{"formula": "reactant complex of the gas-phase ligand exchange Mo(CH2CHCH2)Cp(CO)2 + Al(CH3)3 → Mo(CH3)Cp(CO)2 + Al(CH2CHCH2)(CH3)2", "case": "spin-zero state", "xc": "ωB97X-D3(BJ)", "Mo-C distance (bond that the reaction breaks) [Å]": 2.18, "Mo-C Mayer bond order (bond that the reaction breaks)": 1.87, "Al-C distance (bond that the reaction breaks) [Å]": 1.96, "Al-C Mayer bond order (bond that the reaction breaks)": 1.07, "Mo-C distance (bond that the reaction forms) [Å]": 5.25, "Mo-C Mayer bond order (bond that the reaction forms)": 0.00}
{"formula": "ZrSSe/SnSe2 heterobilayer (ZrSSe on top, ordered Se-Zr-S from the bottom) under interlayer sliding from AbC AcB to AbC BaC stacking", "case": "stacking listed bottom to top, anions in uppercase, layers strained to a common in-plane lattice constant", "xc": "LDA", "remark": "not checked against measurements; the LDA lacks long-range dispersion", "interlayer binding energy (in AbC BaC stacking) [meV/Å²]": 13.17}